Calculated properties

We ran harmonic transition-state theory on r2SCAN+rVV10//rev-vdW-DF2 on Si2H6(a) → SiH3SiH2(a) + H(a) on Si-terminated t-WSi2(112) predosed to a coverage of 12.9 O atoms/nm² (1.24 nm² cell) (remark: the same calculation in rev-vdW-DF2 missed its lab check on clean surfaces' barriers; the surface itself rearranges; may include a further rebuilding of the surface) and found that its base-10 logarithm of the forward reaction rate constant in s⁻¹ at 200 °C is -0.5, its base-10 logarithm of the forward reaction rate constant in s⁻¹ at 300 °C is 1.9, its base-10 logarithm of the forward reaction rate constant in s⁻¹ at 400 °C is 3.5, its base-10 logarithm of the per-site reverse rate constant in s⁻¹ at 300 °C and unit coverages is -0.5 and its base-10 logarithm of the reaction probability per incident gas molecule at 300 °C, if not blocked by the layer is -9.1.
We ran r2SCAN-D4//ωB97X-D3(BJ) on the product complex (PC) for the ligand exchange MoBr4(g) + AlI3(g) → MoBr3I(g) + AlBrI2(g) (triplet) (remark: not checked against measurements) and found that its relative enthalpy ΔH at 298 K (isolated reactants taken as zero) is -68.3 kJ/mol.
We ran r2SCAN ΔSCF on a Zn atom (with a share of the trapped electrons; neighbours O at 1.96, 2.05 and 2.19 Å; nearest metal Zn at 2.64 Å; 1.65 Å from the defect) at an O vacancy (charge 0; the missing O was bonded to 4 Zn; nearest metals Zn at 1.6 Å, Zn at 1.7 Å, Zn at 1.7 Å, Zn at 2.0 Å and Zn at 3.1 Å) in amorphous Ga-Zn oxide (Ga:Zn = 1:5) (remark: not checked against measurements; a learned potential made the glass) and found that its ΔEB(Zn 2p) with respect to the pristine-film Zn average is 0.74 eV.
When In on Si's site near the interface of amorphous SiO2 on amorphous InGaZnO4 (5.5 Å into the amorphous SiO2 from interface 1, at a site bonded to 4 O) is calculated with hybrid DFT (HSE06) (remark: one site in one model; involves a charge at which the stack's own anions bond to each other; this method missed its lab check; includes rebonding), the total mass-weighted displacement, +1/0 is 8.3 amu^½ Å.
When a vanadium dopant on a Mo site in molybdenum monocarbide in P-6m2 (rich limits set by the pure elements or spontaneous vacancies, ignoring other compounds) is calculated with DFT (r2SCAN) (remark: not checked against measurements), the heat of solution of bulk vanadium at the Mo-rich limit is 0.04 eV and the heat of solution of bulk vanadium at the C-rich limit is -0.39 eV.
We ran r2SCAN+rVV10 on Ga-doped antipolar orthorhombic Pbca Hf0.5Zr0.5O2 with 12.5% Ga on the cation sites and 3.12% charge-compensating O vacancies on the O sites (clamped to the polar phase's (001) plane at -2% biaxial strain, in its own lowest orientation, one quasi-random Hf14Zr14Ga4O62 cell) and found that its unit-cell volume per cation site is 32.85 Å³ and its mean of the two in-plane normal stresses (positive in tension) is 0.9 GPa.
When a Fe dopant on a Si site (Fe_Si) in moly disilicide in I4/mmm (rich limits set by the pure elements or spontaneous vacancies, ignoring other compounds) is calculated with PBEsol on r2SCAN geometries (remark: not checked against measurements; may not be converged with the cell's size), the heat of solution of bulk iron at the Mo-rich limit is 1.38 eV and the heat of solution of bulk iron at the Si-rich limit is 2.28 eV.
When a C atom (bonded to 2 H and 2 C) of intact adsorbed Si(nPr)Cl3 on TiO2(001) (anatase, hydroxylated, terminal OH at 4.7 nm⁻²) (coverage 0.78 per nm²) is calculated with r2SCAN on r2SCAN+rVV10 geometries (remark: the real surface's full reconstruction is left out), the Bader charge on C in the ground state is 0.10 e, the Bader atomic charge q(C) in the core-hole final state, hole charge counted is -1.05 e and the Bader electrons gained by the adsorbate upon core-hole creation (overestimates the charge transfer) is 0.11.
We ran r2SCAN+rVV10 on a single Ni atom adsorbed on Ta(100) and found that its shortest interatomic distance to Ta at the equilibrium adsorption site (lowest in energy) is 2.57 Å, its adsorption height at the most stable site, measured from the clean surface's topmost atom is 1.37 Å, its Bader partial charge at the energetically preferred site is -0.87 e and its abs(ms) of the adatom from Hirshfeld partitioning, lowest-energy adsorption site is 0.00 μB.
We ran LAK with a full core hole on r2SCAN geometries on an O atom (neighbours Ga at 1.90 Å (which has 4 O), Ga at 1.93 Å (4 O), Ga at 1.97 Å (4 O); 1.5 Å from the defect) at an O vacancy (charge +2; the missing O was bonded to 3 Ga; nearest metals Ga at 1.4 Å, Ga at 2.2 Å, Ga at 2.4 Å, Ga at 3.4 Å and Ga at 3.5 Å) in amorphous In-Ga-O with In:Ga = 1:5 (1 eV broadening, energy scale calibrated to ZnO's measured peak) (remark: not checked against measurements; a learned potential made the glass; the structure isn't a minimum in HSE06; includes a lasting rearrangement of the glass) and found that its maximum cross-section σ_max of the 1st of 2 O K-edge absorption peaks is 1.33 Mb and its O K-edge absorption cross section at the 2nd of 2 peaks is 0.37 Mb.
When the reaction AlH(N(CH3)2)* → Al(N(CH3)2)* + H* on Al/Cu-terminated η2-CuAl(001) (axes b < c < a) is calculated with RPBE//rev-vdW-DF2, the activation barrier relative to the adsorbed reactant is 0.80 eV.
We ran hybrid DFT (HSE06) on an N vacancy near the interface of SiO2 on the polar faces of GaN (3.2 Å into the GaN from interface 2, the N face, (000-1), of GaN against SiO2, at a site bonded to 4 Ga) (remark: one site in one model; a metastable level; not converged with the cell's size; this method missed its lab check) and found that its ε_vert(+3→+2) − E_VBM(GaN) is 1.93 eV, its reorganization energy in the final charge state, q = +3 → +2 is 1.00 eV, its ε_vert(+2→+3) − E_VBM(GaN) is 0.00 eV, its reorganization energy in the final charge state, q = +2 → +3 is 0.93 eV and its total mass-weighted displacement, +3/+2 is 3.9 amu^½ Å.
When an O atom (bonded to 1 In, 1 Ga and 1 Zn; 3.70 Å from the defect) at interstitial H (charge -1; as a hydroxyl; nearest metals Zn at 2.5 Å, Zn at 2.6 Å, In at 2.8 Å, Ga at 3.0 Å and In at 3.2 Å) in amorphous In-Ga-Zn-O (In:Ga:Zn = 2:1:3) is calculated with DFT (r2SCAN) (remark: not checked against measurements; a learned potential made the glass; it may ionize in a larger cell; metals trap two of the electrons, and in HSE06 such forms are almost never as stable as charge +1; includes a lasting rearrangement of the glass; without the cell's charged background, about 0.2 eV higher per unit of positive charge; with the core hole its sign may differ), the O 1s binding energy shift in the initial-state approximation, relative to the O mean in the pristine film is 0.18 eV and the initial-state oxygen 1s core-electron binding energy minus that of the same atom without the defect is -0.01 eV.
When the reaction Ir(hfac)(CO)2(g) + 25/2 H2(g) → Ir(s) + 2 CO2(g) + 5 CH4(g) + 6 HF(g) (hfac: hexafluoroacetylacetonate) is calculated with CCSD(T) with measured sublimation enthalpies, the heat of reaction at 298 K (ΔH) is -9.41 eV.
We ran LAK on r2SCAN geometries on Si-substituted InN (P63mc, In-site dopant fraction 6.25%, dopant concentration 2.0×10²¹ cm⁻³) (periodic array of neutral dopants, at the undoped r2SCAN lattice, no spin-orbit coupling) (remark: not checked against measurements) and found that its number of conduction electrons per impurity atom is 1.
When the band of the Si-O stretch of OH bonded to Hf and Si (one mode per cell) at the reacting site before the step O-H* + O-HfI3* → (O)2HfI2* + HI (earlier: HfI4 binds at O-H and loses I as HI) on SiO2 (amorphous, surface OH: 4.1 nm⁻²) (1.5 nm² cell) is calculated with DFT (PBEsol) (remark: such values missed their lab check in r2SCAN+rVV10; one small patch, and a learned potential made the glass), the ω_harm is 841 cm^-1.